Simulation summary

HfZr₄MoN₆ [P3m1, No. 156], O_N (site 4 of 6), 1 in 24 by r2SCAN meta-GGA => lattice parameter a 3.122 Å, c-axis length 16.51 Å, avg. dopant–NN distance (6 neighbors) 2.309 Å, change in average atomic volume 0.035 %
K₂PdS₂ [Immm, No. 71], (100) surface plane, 10.8 Å film by DFT (PBEsol) => ionization energy 2.9 eV
PdAg₃ [P6₃/mmc, No. 194], Pt_Ag, 1 in 18 by r2SCAN+SOC => DOS within ~0.4 eV of E_F 0.310 states/eV per atom
ZrV₇C₄S₄ [Cmc2₁, No. 36], far pair by DFT-LDA (remark: doubtful: it includes the strain energy of another functional's geometry) => pair interaction energy (negative = attractive) -0.044 eV
YAu₂Si₂ [I4/mmm, No. 139] by LAK => DOS within ~0.4 eV of E_F 0.231 states/eV per atom
Zn₂NI [Pnma, No. 62], (100) surface plane, 9.5 Å film by r2SCAN meta-GGA => E_surf 0.6 J m-2
Sn₂S₃Se [P3m1, No. 156], V_Se×, 24-atom cell by HSE06@PBE => calculated max. energy gap near E_F 0.789 eV, calculated E_LUMO − E_HOMO 0.789 eV
Pb₄SnS₃Se₂ [Cm, No. 8], (010) surface plane, 4.2 Å film by HSE06 hybrid DFT => calculated E_g 2.2 eV
A15 Nb3Ir, Bi-on-Ir substitution, substitution level 1/8 by DFT (PBEsol) => energy of substitution 2.3 eV
Cr₂NbMoN₄ [P3m1, No. 156], V_Cr× (site 2 of 2), 32-atom cell, from the pure elements by r2SCAN+rVV10 (remark: doubtful: the cells may be in different spin or electronic states, so their differences needn't come from the stated change) => defect formation enthalpy ΔH_f -1.3 eV
ZnHfN₂ [I4̄2d, No. 122], (110) surface plane, 8.3 Å film by DFT (PBEsol) => CBM depth below vacuum 2.8 eV
BaCaPt2Ga2 [C2/m] by r2SCAN meta-GGA => DOS within ~0.4 eV of E_F 0.543 states/eV per atom
InGa₅N₅Sb [P3m1, No. 156], V_Ga× (site 3 of 5), 36-atom cell by HSE06 hybrid DFT => DOS within ~0.4 eV of E_F 0.233 states/eV per atom
Sc₆GeTe₅ [C2/m, No. 12], (010) surface plane, 6.1 Å film by DFT (PBEsol) => E_surf 0.7 J m-2
MgLa2YCo [P4/mmm], neutral Co-on-La antisite, 30-atom cell by r2SCAN meta-GGA => DOS within ~0.4 eV of E_F 1.058 states/eV per atom, near-E_F spin polarization -3.64 %, total spin magnetic moment of the cell 0.473 Bohr magnetons, largest on-site spin moment 2.088 Bohr magnetons
Li2SiTeO6 [R3], neutral Li vacancy (6-fold site), 70-atom cell by HSE06 hybrid DFT => calculated max. energy gap near E_F 5.222 eV, calculated E_LUMO − E_HOMO 0.000 eV, total spin magnetic moment of the cell 1 Bohr magnetons, largest on-site spin moment 0.162 Bohr magnetons